DFT results

removal of one bromine atom from an isolated LaCl2Br molecule to leave LaCl2
functional: CCSD(T)//ωB97X-D3(BJ)
remark: not checked against measurements
BDE at 0 K: 4.64 eV

Cl atom elimination upon electron attachment to isolated CuCl(CO) yielding Cu(CO)⁻ as fragments held weakly together
functional: ωB97M-V//ωB97X-D3(BJ)
remark: not checked against measurements; a ground state's spin is unsure
thermochemical threshold Eth(0 K): 4.25 eV

COOH(ads) on Si-terminated MoSi2(112), tetragonal phase
functional: optB88-vdW//rev-vdW-DF2
remark: the same calculation in rev-vdW-DF2 missed its lab check
formation energy relative to H2O(g), CH4(g) and H2(g): 1.39 eV

amorphous Al2O3 with 7.2 OH per nm², AsH3 adsorbed, 1.11 nm² cell
functional: transition-state theory on HSE06-D3(BJ)//r2SCAN+rVV10
remark: not checked against measurements; one patch of a glass that a learned potential made; the slab has a lower form
Arrhenius activation energy for molecular desorption (250 °C): 0.36 eV
log10[k_des,mol (s⁻¹)] at 150 °C: 10.7
log10[k_des,mol (s⁻¹)] at 250 °C: 11.5
log10[k_des,mol (s⁻¹)] at 350 °C: 12.1
log10[k_des,mol (s⁻¹)] at 450 °C: 12.4

the gas-phase reaction WO2I2 → WOI2 + O
functional: CCSD(T)//PBE0-D3(BJ)
remark: not checked against measurements
DH_298 (bond dissociation enthalpy): 675.4 kJ mol⁻¹

dissociative attachment of a free electron to Nb(O)H (gas phase, products NbH⁻ and O)
functional: r2SCAN-D4//ωB97X-D3(BJ)
remark: not checked against measurements; a ground state's spin is unsure
thermochemical threshold Eth(0 K): 7.07 eV

Hf0.5Zr0.5O2:Dy (Pca2₁, 18.8% cation-site substitution, 4.69% of O sites vacant for charge balance), cell and ions relaxed to zero stress, single Hf13Zr13Dy6O61 SQS cell, single-domain state, 1 along the long axis, 3 along P measured from the fluorite phase
functional: r2SCAN
remark: not checked against measurements; the polar phase is strongly distorted; a more distorted form of the stress-free polar phase is lower; uncertain, as one strain is very soft; functionals disagree widely
piezoelectric tensor component d33: -0.5 pm/V

silicon (Si), fluorine interstitial next to a substitutional sulfur impurity (F_i–S_Si), most stable geometry for each charge state
functional: DD-r2SCAN
(+1/0) charge transition level above the VBM: 1.00 eV
pressure coefficient of ε(+1/0) − EV: -12 meV/GPa
pressure coefficient of the energy separation from the (+1/0) level up to the CBM: -5 meV/GPa

gaseous HfCp(NH2)3, name: triamido(cyclopentadienyl)hafnium
functional: B2GP-PLYP-D3(BJ)//ωB97X-D3(BJ)
remark: not checked against measurements; the ion is at best metastable
adiabatic electron affinity Eea: -0.80 eV
VDE of the anion: 0.31 eV

gallium nitride (GaN), hydrogen interstitial next to a phosphorus dopant on a nitrogen site (H_i–P_N), charge 0, spin 1/2, about Cs symmetry, nucleus: Ga with 3 N at 1.93 to 1.94 Å and 1 P at 2.27 Å, 3.95 Å from the atom with the most spin
functional: PBEsol on HSE06 geometries
remark: this charge is never the stable one
⁶⁹Ga quadrupolar coupling constant CQ: 12.9 MHz
integrated spin magnetization in the atom's Voronoi volume: 0.122 electrons

0.25 ML O(hcp)/Ru(0001)-(2×2), surface Ru atom (bonded to 9 Ru, and to O of the adsorbate; 1.2 Å below the adsorbate-free surface's top heavy atom) beside the adsorbed product of the step MoO2Cl2 → MoO2Cl* + Cl*, adsorbate coverage of 0.99 per nm²
functional: r2SCAN ΔSCF on r2SCAN+rVV10 geometries
remark: its lab check passed, but had no case like this; the product may have lower forms
Fermi-referenced Ru 3d5/2 XPS binding energy calibrated to a single measured peak: 279.94 eV
Ru 3d5/2 binding energy shift relative to the substrate peak: -0.05 eV
initial-state part of BE(Ru 3d5/2) − BE(substrate Ru 3d5/2): -0.04 eV
core-hole screening contribution to the Ru 3d5/2 BE shift relative to the substrate signal: -0.01 eV

hydroxylated α-cristobalite SiO2(101) (single silanols, 4.9 OH/nm²), C atom (in a molecule with no bond to the surface; bonded to 3 H and C) of intact adsorbed BuNH2, adsorbate coverage of 0.61 per nm²
functional: HSE06 ΔSCF on r2SCAN+rVV10 geometries
remark: not checked against measurements
core-level C 1s binding-energy shift (relative to C bonded to 3 H and C in gaseous BuNH2): -0.30 eV

net reaction Mo(C6H6)(CO)3(gas) + 6 O2(gas) → Mo(solid) + 6 CO2(gas) + 3 CO(gas) + 3 H2(gas)
functional: rev-vdW-DF2
remark: this method missed its lab check, putting depositions too far uphill
reaction energy (electronic): -21.24 eV
reaction free energy at 200 °C with each gas at 1 bar: -24.80 eV
reaction free energy at 300 °C with each gas at 1 bar: -25.43 eV
reaction free energy at 400 °C with each gas at 1 bar: -26.07 eV

amorphous In-Ga-Zn-O (In:Ga:Zn = 4:1:1), O atom (bonded to 4 In; 2.49 Å from the defect) at an O vacancy (charge 0; the missing O was bonded to 4 In; nearest metals In at 1.7 Å, In at 1.9 Å, In at 2.4 Å, In at 2.7 Å and In at 3.5 Å)
functional: r2SCAN
remark: not checked against measurements; a learned potential made the glass; with the core hole its sign may differ
initial-state O 1s core-level shift (CLS) from the mean O binding energy in the defect-free film: 0.04 eV
initial-state chemical shift of the O 1s XPS binding energy from the same atom's defect-free value: 0.21 eV

gas-phase reaction GeEt4 + H2S → GeEt3(SH) + C2H6
functional: PBE0-D3(BJ)
imaginary frequency of the transition state (absolute value): 383 cm^-1
RTS(S-H) for bond breaking: 1.970 Å
RTS(Ge-C) for bond breaking: 2.307 Å
r‡(C···H), forming: 1.249 Å
r‡(Ge···S), forming: 3.082 Å

interface model of orthorhombic Hf0.5Zr0.5O2(100) on a-SiO2, Zr atom (bonded to 7 O at 1.97 to 2.67 Å; 2.6 Å from the defect's centre; 1.2 Å into the orthorhombic Hf0.5Zr0.5O2 from the interface) at interstitial H (charge +1; 0.4 Å into the orthorhombic Hf0.5Zr0.5O2 from the interface) in a stack
functional: PBEsol ΔSCF on HSE06 geometries
remark: atoms' shifts narrowly missed their lab check; one small model of the interface; the alloy is an ordered stand-in
core-level Zr 3d binding-energy shift (relative to the mean line inside the orthorhombic Hf0.5Zr0.5O2 without the defect): 0.56 eV
initial-state part of the Zr 3d shift (relative to the mean line inside the orthorhombic Hf0.5Zr0.5O2 without the defect): 0.41 eV
final-state term of ΔEB(Zr 3d) relative to the mean EB inside defect-free orthorhombic Hf0.5Zr0.5O2: 0.15 eV

bulk SnO2 (P42/mnm) in which Mo substitutes for 4.17 mol% of the Sn (dopant density 1.1×10²¹ cm⁻³), periodically repeated neutral dopants, lattice constants fixed at the undoped r2SCAN values, no SOC
functional: LAK on r2SCAN geometries
remark: not checked against measurements
magnetic moment per dopant atom: 2 Bohr magnetons
Mo magnetic moment: 1.70 Bohr magnetons
magnetization on the sites adjacent to Mo: 0.03 Bohr magnetons

isolated neutral H–He atom pair, lowest electronic state found, relative to the separated-atom limit
functional: scalar-relativistic Hartree-Fock
remark: not checked against measurements
E_int at R = 1.2 Å: 1.271 eV
E_int at R = 1.3 Å: 0.957 eV
E_int at R = 1.4 Å: 0.717 eV
E_int at R = 1.5 Å: 0.533 eV
E_int at R = 1.6 Å: 0.395 eV
E_int at R = 1.8 Å: 0.214 eV

perovskite polymorph of CaHfO3, Pnma phase, (110) film biaxially strained by +2%, pseudocubic setting with a ≤ b
functional: PBEsol
remark: the same calculation in PBEsol on the r2SCAN+rVV10 structure missed its lab check
a-axis high-frequency permittivity ε∞: 4.45
high-frequency dielectric constant along b: 4.45
optical dielectric constant along the c axis: 4.42

W5Si3 (space group I4/mcm), interstitial Si
functional: RPBE
remark: the same calculation in r2SCAN missed its lab check on diffusion in compounds
in-plane migration energy Em (⊥ c): 1.20 eV
activation enthalpy of diffusion perpendicular to c, ΔHf + ΔHm, at stoichiometry and 300 °C: 6.28 eV
activation energy for migration along [001]: 0.10 eV
Q∥c (formation plus migration), stoichiometric crystal at 300 °C: 5.18 eV

aqueous half-reaction [VOF2(OH)(H2O)2] + e⁻ ⇌ [VOF2(OH)(H2O)]⁻ + H2O
functional: r2SCAN-D4/SMD//B3LYP-D4 with 12 explicit outer waters
remark: the method's mean absolute error on like measurements is 0.30 V; a species may have a lower form
standard reduction potential on the SHE scale: 0.50 V

Hf0.5Zr0.5O2:Ga (Pca2₁, 6.25% cation-site substitution, 1.56% of O sites vacant for charge balance), (001) thin film, in-plane biaxial strain 0%, one Hf15Zr15Ga2O63 quasirandom supercell, homogeneous ferroelectric switching with the path passing through the tetragonal polymorph
functional: r2SCAN+rVV10
transition-state cell volume normalised by the number of cation sites: 33.44 Å3
calculated energy band gap (at the transition state): 4.05 eV

the gas-phase ion-pair formation e⁻ + TeCl(NHMe) → TeCl⁻ + NHMe⁺ (rearranged) + e⁻
functional: r2SCAN-D4//ωB97X-D3(BJ)
remark: not checked against measurements
thermochemical threshold Eth(0 K): 5.98 eV

gaseous CuEt
functional: ωB97M-V//PBE0-D3(BJ)
ground-state spin multiplicity (2S+1): 1